1. amorphous Si3N4 with 4.3 NH2 and 4.3 NH per nm², etch step (*N)3Si(NH2) + HF(g) → (*N)2SiF(NH2) + *NH (HF breaking the Si-N back bond), at the Si that starts bonded to N at 1.72, N at 1.75, N at 1.77 and N at 1.77 Å, whose 1.77 Å bond breaks, 1.16 nm² cell: HSE06-D3(BJ)//r2SCAN+rVV10 with a ωB97M-V cluster correction (remark: r2SCAN+rVV10 missed its lab check on barriers; a higher saddle may lie on the way; its edge-sharing tetrahedra may be unusually reactive; one patch of a glass that a learned potential made; one site of one small amorphous model; the saddle covers only a later part of the step; the surface is metastable, as it has a lower form) E_a (from the adsorbed state) 1.87 eV, relative TS energy (separated reactants = 0) 1.00 eV